Computed values

Calculations on a regular Si-Si bond with added OH near the interface of Si4O5N2 on Si(001) (1.0 angstroms inside the silicon from interface 1) with TASK (remark: one site in one model; shallow levels aren't counted; a lower structure may be missing; the defect moves or rebonds away from this site) yield a most stable defect charge state with the Fermi energy at the top of the silicon valence band of 1 e and a thermodynamically stable charge state for EF at the Si CBM of -1 e.
With hybrid DFT (HSE06), we obtain for interstitial H near the interface of SiO2 on Si(111) (0.1 Å into the amorphous SiO2 from interface 1, bonded to 2 Si at charge +1, bonded to 1 Si at charge -1) (remark: one site in one model; shallow levels aren't counted; its rebonding leaves an atom further out short of a bond) a most stable defect charge state with the Fermi energy at the top of the silicon valence band of 1 e and a thermodynamically stable charge state for EF at the Si CBM of -1 e.
With TASK, we obtain for Sb replacing the dangling-bond Si (backed by two Si and one O) near HfO2 on Si(001) (0.6 Å from the bottom HfO2/Si(001) interface (interface 2), on the Si side) (remark: one site in one model; shallow levels aren't counted) a most stable defect charge state with the Fermi energy at the top of the silicon valence band of 0.00 e and a thermodynamically stable charge state for EF at the Si CBM of -2 e.
With DFT (r2SCAN), we obtain for an O vacancy with added 2 H near the interface of HfSiO4 on Si(001) (0.4 Å into the amorphous HfSiO4 from interface 1, the upper (001) face of Si against HfSiO4) (remark: one site in one model; shallow levels aren't counted; the passivant doesn't stay bonded at the defect; its depth differs with its charge) a most stable defect charge state with the Fermi energy at the top of the silicon valence band of 2 e and a thermodynamically stable charge state for EF at the Si CBM of 0.00 e.